First-principles data

r2SCAN meta-GGA predicts that ScMg2Au (Cmcm) has a volume-normalized absorption cross section of a small nanosphere in water (400–700 nm) of 26 μm²/μm³ and a volume-normalized absorption cross section of a small nanosphere in water (700–1350 nm) of 4.1 μm²/μm³.
r2SCAN meta-GGA predicts that CuMnCrS4 (Imma) has a J_s of 0.59 T and a Fermi-level spin polarization of 97 %.
r2SCAN meta-GGA gives Y2NiSn3 (Cm) a D(E_F) with spin-orbit interaction of 0.65 per eV per atom.
r2SCAN meta-GGA predicts that Pt2PdSb (P4/mmm) has an electric field gradient (EFG) V_zz at palladium nuclei of -10.8 ×10²¹ V/m², an asymmetry parameter η of the Pd EFG tensor of 0.00, a size of the Pd NMR quadrupolar coupling C_Q of 173 MHz, a highest Pd NQR frequency of 51.8 MHz, an electric field gradient (EFG) V_zz at antimony nuclei of -1.51 ×10²¹ V/m² and an asymmetry parameter η of the Sb EFG tensor of 0.00.
r²SCAN+rVV10 gives CeS3 (Cmcm) an energy above the hull (EAH) of 6 meV/atom, an atomization energy per atom of 4.95 eV atom⁻¹ and a density of 3.94 g/cc.
r²SCAN+rVV10 gives Ba2Au5Sb3 (Ibam) a resistivity × MFP, worst axis of 50.5 ×10⁻¹⁶ Ω m².
r2SCAN meta-GGA gives TbPtIn (P-62m) a per-atom electron population of the occupied Tb(5d) states of 2.1, an occupied Tb 5d band centre relative to E_F of -2.60 eV, a per-atom electron population of the occupied Pt(5d) states of 9.0, an occupied Pt 5d band centre relative to E_F of -3.39 eV, a per-atom electron population of the occupied In(5s) states of 1.1 and an occupied In 5s band centre relative to E_F of -5.95 eV.
r2SCAN meta-GGA gives La2MgIn (Fm-3m) an average Bader volume of La of 28.8 Å³, an average Bader volume of Mg of 25.4 Å³ and an average Bader volume of In of 41.4 Å³.
r2SCAN meta-GGA predicts that Sr6Ag2Ga (Fmmm) has a per-atom electron population of the occupied Ag(4d) states of 9.9, an occupied Ag 4d band centre relative to E_F of -4.87 eV, a per-atom electron population of the occupied Ga(4s) states of 1.7, an occupied Ga 4s band centre relative to E_F of -5.64 eV, a per-atom electron population of the occupied Ga(4p) states of 3.5 and an occupied Ga 4p band centre relative to E_F of -0.92 eV.
r2SCAN meta-GGA predicts that YCuGe2 (P21/m) has an Y 4d PDOS at E_F (states/eV/Y atom) of 0.17, a Cu 3d PDOS at E_F (states/eV/Cu atom) of 0.035, a Ge 4s PDOS at E_F (states/eV/Ge atom) of 0.026 and a Ge 4p PDOS at E_F (states/eV/Ge atom) of 0.12.
r2SCAN meta-GGA gives V2Co3Si (P63/mmc) an average volume per atom of 11.6 Å³ per atom.
r²SCAN+U predicts that SrPu(BO3)2 (R-3) has a size of the B NMR quadrupolar coupling C_Q of 2.59 MHz, a highest B NQR frequency of 1.30 MHz, an electric field gradient (EFG) V_zz at oxygen nuclei of 5.06 ×10²¹ V/m², an asymmetry parameter η of the O EFG tensor of 0.95, a size of the O NMR quadrupolar coupling C_Q of 3.13 MHz and a highest O NQR frequency of 0.835 MHz.
r²SCAN+rVV10 gives ThBi2 (P4/nmm) a Th 6d PDOS at E_F (states/eV/Th atom) of 0.17, a Th 5f PDOS at E_F (states/eV/Th atom) of 0.19, a Bi 6s PDOS at E_F (states/eV/Bi atom) of 0.019 and a Bi 6p PDOS at E_F (states/eV/Bi atom) of 0.30.
r²SCAN+rVV10 gives 2H-NbSe2 (P63/mmc) a bulk modulus of elasticity of 34.0 GPa. In the lab, it shows a bulk modulus of 41 GPa.
r²SCAN+U gives FeTiTaO6 (P42nm) a m_h* (ab plane) of 1.8 m₀ and a c-axis hole mass m_h,c of 2.6 m₀.
r²SCAN+rVV10 predicts that SiOCl2 (P-1) has an average Bader volume of Si of 3.3 Å³, an average Bader volume of O of 17.5 Å³ and an average Bader volume of Cl of 33.3 Å³.
r2SCAN meta-GGA predicts that Ti3Cr2Si3 (P63/mcm) has an average volume per atom of 13.7 Å³ per atom.
r2SCAN meta-GGA gives the 121Sb nuclear gamma resonance (NGR) spectrum of Hf2Zr4C3Sb3 (C2/c) a ⟨δ⟩ relative to InSb of 0.39 mm/s.
r²SCAN+U gives cubic perovskite TlMnF3 a heat of formation of -2.58 eV atom⁻¹.
r2SCAN meta-GGA predicts that Ca2Ni4GaSn3 (P-4m2) has a heat of formation of -0.40 eV atom⁻¹.
r2SCAN meta-GGA gives SrCaPdSi3 (Fmmm) a C44 of 30.1 GPa, a C55 of 55.1 GPa and a C66 of 36.5 GPa.
r2SCAN meta-GGA predicts that TaCrFe4 (P-3m1) has a size of the spin moment per tantalum atom with spin-orbit interaction included of 0.29 μB, a size of the spin moment per chromium atom with spin-orbit interaction included of 3.46 μB and a total spin magnetic moment with spin-orbit coupling of 5.30 μB per formula unit.
r²SCAN+rVV10 gives RbNa3Ag2Sb2 (Pm) a nearest-neighbour Ag–Sb distance of 2.70 Å, a nearest-neighbour Na–Sb distance of 3.19 Å, a first-neighbor distance r(Na–Na) of 3.32 Å and a nearest-neighbour Rb–Ag distance of 3.44 Å.
r2SCAN meta-GGA gives Tb2Co2I (P63/mmc) a net non-4f magnetic moment of 2.75 μB per formula unit, a magnetization μ₀M without 4f moments of 0.27 T and a Fermi-level spin polarization in percent (4f moments excluded) of 17.
r2SCAN meta-GGA predicts that V6Mo5Pt (Immm) has a nearest-neighbour V–Mo distance of 2.61 Å and a nearest-neighbour V–Pt distance of 2.68 Å.
r²SCAN+rVV10 gives Cs3CeSc2Te6 (C2/m) a heat of formation of -1.53 eV atom⁻¹.
r2SCAN meta-GGA predicts that Sr4RhCu3 (Pmm2) has a C44 of 20.7 GPa, a C55 of 19.5 GPa and a C66 of 18.6 GPa.
r2SCAN meta-GGA gives Na3LiSn2O6 (C2/m) a calculated bandgap of 3.52 eV.
r²SCAN+U gives LaMo2F11 (Ibam) an energy above the hull (EAH) of 8 meV/atom and a density of 4.26 g/cc.
r2SCAN meta-GGA predicts that U2Mo3Si4 (P21/c) has a J_s of 0.32 T and a Fermi-level spin polarization of 32 %.
r²SCAN+U+rVV10 predicts that Ga2VBr8 (C2/m) has a modulus of elasticity in shear of 6.1 GPa, a modulus of elasticity of 15.7 GPa, a lateral contraction ratio ν of 0.28, a density of 4.15 g/cc, a bulk modulus of elasticity of 10.6 GPa and an A_U of 3.8.
r2SCAN meta-GGA predicts that Zr8C4ON3 (R-3m) has a density of states at the Fermi energy of 0.22 per eV per atom.